Tl2Co(H2P2O7)2·2H2O in #2 was studied in HSE, where its optical permittivity ε_opt equals 2.59, its index of refraction equals 1.61, its birefringence δ equals 0.036, its sub-bandgap reflectance equals 0.054 and its electronic dipole polarizability equals 30.7 Å³ per formula unit.
Within HSE, K2GeSe3 in #2 is found to have an optical permittivity ε_opt of 4.06, an index of refraction of 2.01, a birefringence δ of 0.143, a sub-bandgap reflectance of 0.113 and an electronic dipole polarizability of 22.2 Å³ per formula unit.